Simulation summary

HfO2 (polar orthorhombic Pca2₁) doped with Y on 6.25% of the cation sublattice and charge-balanced by vacancies on 1.56% of O sites, epitaxially strained to the (111) plane of the polar phase at -3% biaxial strain, in its own lowest-energy orientation, single Hf30Y2O63 SQS by r²SCAN+rVV10 => mean Bader charge of Y 2.25 e, mean Bader charge of Hf 2.72 e, mean Bader charge of O -1.36 e
gaseous ZrCl3(hmds), name: (bis(trimethylsilyl)amido)trichlorozirconium by r²SCAN-D4//ωB97X-D3(BJ) (remark: not checked against measurements) => vertical ionization energy 8.82 eV, adiabatic ionization energy 8.41 eV, vertical electron affinity 0.51 eV, adiabatic electron affinity 1.27 eV, anion vertical detachment energy 1.82 eV
S on O's site near the interface of amorphous HfO2 on monolayer MoS2, 1.4 Å into the amorphous HfO2 from interface 2, at a site bonded to 3 Hf by r²SCAN+rVV10 (remark: one site in one model; the glass itself may hold the carrier; includes a wider rearrangement of the stack; its depth differs with its charge; the same calculation in HSE06 missed its lab check) => transition level above valence band of monolayer MoS2 (+4/+2) 0.36 eV
BAs (F-43m) with Sn on 6.25% of the B sites (2.3×10²¹ cm⁻³), periodic array of neutral dopants, at the undoped r2SCAN lattice, no spin-orbit coupling by r2SCAN meta-GGA (remark: the same calculation in HSE06 missed its lab check) => calculated change in the band gap (undoped host with as many electrons in jellium) -0.019 eV, optical effective mass (undoped host with as many electrons in jellium) 0.404 m_e, unscreened plasma energy (undoped host with as many electrons in jellium) 2.79 eV